{"formula": "diamond-cubic Ge", "case": "sulfur at a substitutional site neighboring the fluorine interstitial, μ_tot(q = 0) = 1 μB, μ_tot(q = -1) = 0 μB", "xc": "HISS", "remark": "one charge is never the lowest (negative U); it has rearranged away from the named sites", "generalized coordinate change ΔQ, charge states 0/-1 [amu^½ Å]": 6.50, "ΔR_max between charge states 0 and -1 [Å]": 0.77}
{"formula": "aqueous conversion of [Ce(C2H3O2)2(OH)(H2O)3] (square antiprismatic, doublet, ligand bound by 4 carboxyl O) to [Ce(C2H3O2)2(OH)(H2O)4] (capped square antiprismatic, doublet, ligand bound by 4 carboxyl O)", "case": "balanced by liquid water; ligand, in any protonation state: acetate", "xc": "ωB97M-V/SMD//B3LYP-D4 with 12 explicit outer waters and a learned potential's vibrations", "remark": "not checked against measurements; unsure by about 10 kJ/mol", "ΔG°(25 °C) [kJ mol⁻¹]": 1.0}
{"formula": "S-for-anion substituted Pca21 Hf0.5Zr0.5O2, 6.25% of the anion sites", "case": "zero external stress, single Hf16Zr16O60S4 SQS cell, lowest-lying free (unconstrained) switching path found, 32-f.u. cell", "xc": "r2SCAN+rVV10", "volume per cation site (TS) [Å3]": 34.51, "calculated bandgap energy (at the transition state) [eV]": 3.01}
{"formula": "α-cristobalite SiO2(101) with 4.9 single silanols per nm²", "case": "band of the antisymmetric C-H stretch of CH3 bonded to Hf (2 modes per cell) at the reacting site after the step O-H* + Hf(MeCp)2Me(OMe) → O-Hf(MeCp)Me(OMe)* + MeCpH, 1.6 nm² cell", "xc": "r2SCAN+rVV10", "remark": "the product may have lower forms", "average length of the stretching bonds [Å]": 1.097, "bond-parallel Cartesian force constant k∥ between the two bonded atoms [eV/Å²]": 29.5}
{"formula": "initially clean W(110) carrying 14.2 O per square nanometre", "case": "one impact of a neutral 15 eV Ar atom, incident along the normal, aimed at a point 0.1 Å from the middle of the widest gap between the top atoms, on a line that passes 1.47 Å from O 1.2 Å above the top and 1.59 Å from O 1.2 Å above the top, slab at 0 K, at the moment of the greatest force on the projectile", "xc": "r²SCAN", "remark": "not checked against measurements; one trajectory, not a mean", "potential energy change ΔE_pot from the resting slab and far-off projectile [eV]": 10.90}
{"formula": "near-interface Ge dangling bond with three Ge back-bonds at GeO2/Ge(001)", "case": "1.5 Å into the Ge from interface 2, total charge 0, reaction: Ge• + HCl → Ge-Cl + H", "xc": "HISS", "remark": "one path at one site in one model; the released atom ends up bonded, not free; an end point may not be fully relaxed; the path dips below its start; the reactants have a lower arrangement; not checked against measurements", "reaction energy [eV]": 0.09}
{"formula": "hydroxylated wurtzite ZnO(0001) bearing 5.6 bridging OH groups per nm²", "case": "reaction O-ZnCl* + H2O → O-Zn(OH)* + HCl (co-reactant's ligand exchange; following O-H* + ZnCl2 → O-ZnCl* + HCl; the grafted Zn is bonded to one O and one OH of the surface), 1.08 nm² supercell", "xc": "HSE06-D3(BJ)//r2SCAN+rVV10", "remark": "r2SCAN+rVV10 missed its lab check on barriers; a higher saddle may lie on the way; a lower path may exist; other bonds change too; the barrier may be largely the molecule's release from another site; the polar slab has an unscreened field; the products lie above the transition state; the reference surface relaxed to a lower form; the saddle covers only part of the step; the surface rearranged as it relaxed", "forward barrier from the adsorbed state [eV]": 1.12, "transition state energy ETS referenced to the non-interacting reactants [eV]": -0.34, "largest energy rise from any state to any later state along the reaction coordinate, including product desorption [eV]": 2.61}
{"formula": "cubic GaSb", "case": "strontium dopant on a gallium site", "xc": "DD-RSH-CAM", "dNN(Sr–Sb) at q = +1 [Å]": 3.09, "displacement of Sr from the lattice site in charge state +1 [Å]": 1.43, "dNN(Sr–Sb) at q = 0 [Å]": 3.07, "displacement of Sr from the lattice site in charge state 0 [Å]": 1.39, "dNN(Sr–Sb) at q = -1 [Å]": 2.98, "displacement of Sr from the lattice site in charge state -1 [Å]": 2.07}
{"formula": "aqueous equilibrium [Ag(C2H3O2)(H2O)2] + C2H3O2⁻ ⇌ [Ag(C2H3O2)2]⁻ + 2 H2O", "case": "ligand, in any protonation state: acetate", "xc": "PBE0-D3(BJ)/SMD//B3LYP-D4 with no outer waters", "remark": "the same calculation in ωB97M-V/SMD missed its lab check; the method's mean absolute error on like measurements is 10.0 log units", "log10 of the complex formation constant at 25 °C": 5.9}
{"formula": "a-InZnO (In:Zn = 1:5)", "case": "O atom (bonded to 1 In and 3 Zn; 1.93 Å from the defect) at interstitial H (charge -1; as a hydroxyl; nearest metals Zn at 2.2 Å, Zn at 2.3 Å, Zn at 2.4 Å, Zn at 2.4 Å and Zn at 2.5 Å)", "xc": "LAK on r2SCAN geometries", "remark": "such values missed their lab check; a learned potential made the glass; metals trap two of the electrons, and in HSE06 such forms are almost never as stable as charge +1; includes a lasting rearrangement of the glass", "electric quadrupole coupling constant C_Q of the O-17 nucleus [MHz]": 1.33}
{"formula": "diamond cubic Si", "sg": "Fd-3m, cubic", "case": "indium at a substitutional site neighboring sulfur at a substitutional site, μ_tot(q = +1) = 0 μB, μ_tot(q = 0) = 1 μB", "xc": "HSE06 + one-dimensional multiphonon theory", "remark": "from an extrapolated curve; other routes probably dominate; such values missed their lab check badly, and real capture can be far faster", "electron capture cross-section σn at 300 K via direct multiphonon emission, defect charge q = +1 before capture [cm²]": 5.9e-15, "electron capture cross-section σn at 150 K via direct multiphonon emission, defect charge q = +1 before capture [cm²]": 2e-15, "electron capture cross-section σn at 450 K via direct multiphonon emission, defect charge q = +1 before capture [cm²]": 1e-14, "Cn (300 K, direct multiphonon capture, defect charge q = +1 before capture) [cm³/s]": 1.2e-07, "local Arrhenius activation energy of the electron-capture cross-section σn at about 300 K, trap charge +1 before capture [eV]": 0.04}
{"formula": "the aqueous oxidation of the Si-H bond of SiH(OH)2-H by peracetic acid", "case": "3 further explicit waters, etchant at 1 mol/L, multistep oxidation", "xc": "LC-ωPBE-D3(BJ)/SMD//B3LYP-D4", "remark": "this method missed its lab check", "G(reactant complex) − G(separated reactants) at 25 °C [kJ mol⁻¹]": 17.5, "G_rel of the 1st TS (Si–O formation with 3-fold H transfer, 25 °C, separated reactants as reference) [kJ mol⁻¹]": 70.0, "Gibbs free energy of the first intermediate (adduct) relative to the separated reactants at 25 °C [kJ mol⁻¹]": 39.3, "Gibbs free energy of the second intermediate (adduct) relative to the separated reactants at 25 °C [kJ mol⁻¹]": 63.8, "Gibbs energy of the third transition state relative to the separated reactants (H-O forms, Si-H breaks and O-O breaks, 25 °C) [kJ/mol]": 113.9, "ΔG of the product complex vs. separated reactants (25 °C) [kJ mol⁻¹]": -440.6}
{"formula": "MFM capacitor at V = 0 (film: Pca21 Hf0.5Zr0.5O2 (001), both electrodes: Mo (110))", "case": "8 cation planes thick, ordered alloy, bcc Mo strained to the oxide's in-plane lattice, abrupt single-domain model, P relative to fluorite (cubic), top Mo electrode with its interface plane replaced by Ru, P away from the top interface", "xc": "PBEsol on r2SCAN+rVV10 geometries", "remark": "the same calculation in HSE06 missed its lab check", "EC − EF at the interface that the polarisation points away from [eV]": 1.59, "n-type Schottky barrier with polarisation pointing towards the interface [eV]": 1.26, "hole barrier height for polarization directed away from the interface [eV]": 2.43, "depth of the valence-band maximum below the electrode Fermi level (P toward the interface) [eV]": 2.76}
{"formula": "•In≡P2O dangling bond with an added F, near the Al2O3/InP(001) interface with In termination", "case": "InP side, 0.4 Å from interface 1, i.e. the upper (001) face of InP with cation termination meeting Al2O3", "xc": "HSE", "remark": "one site in one model; includes a wider rearrangement of the stack; the site was built around H, so may be tight; a lower structure may be missing; the passivant also bonds to other atoms; not checked against measurements", "energy released on binding a free F atom when EF lies at the top of the InP valence band [eV]": 3.75, "energy released on binding a free F atom with the Fermi level in the middle of the InP band gap [eV]": 4.42}
{"formula": "chlorinated monoclinic HfO2(-111), with 9.2 Cl per nm²", "case": "ligand transfer Cl* + H(Me2amd) → Me2amd* + HCl (Me2amd = N,N'-dimethylacetamidinate), which hands Me2amd to a top Hf atom (originally bonded to 4 O and 3 Cl), 1.31 nm² cell", "xc": "ωB97M-V//r2SCAN+rVV10", "remark": "r2SCAN+rVV10 missed its lab check on barriers; a lower path may exist; a surface atom is also pulled from its site; includes the strain of a crowded layer; the saddle may be that of another motion", "activation energy Ea, referenced to the adsorbed state [eV]": 2.45, "apparent activation barrier relative to the separated reactants [eV]": 1.90}
{"formula": "Mn cluster with 6 atoms on a free-standing MoS2 single layer containing V_S at one in 16 top S sites", "case": "lowest-energy isomer identified, without surface reaction", "xc": "GGA-PBEsol", "remark": "the same calculation in r2SCAN+rVV10 missed its lab check; the program warned about an electronic state; a cluster changed between flat and heaped in this method; its magnetic state differs between methods; the flat form isn't level", "binding energy per atom relative to free atoms (positive = bound) [eV]": 3.09}